Calculated properties

According to r2SCAN on HSE06 geometries, Te on O's site in wurtzite ZnO in P63mc (charge +1, spin 1/2, about C1 symmetry, nucleus: Zn with 3 O at 1.93 to 1.94 Å and 1 Te at 2.53 Å, 2.53 Å from the atom with the most spin) has a quadrupole coupling constant of ⁶⁷Zn of 33.1 MHz and a local spin population from Voronoi analysis of 0.036 electrons.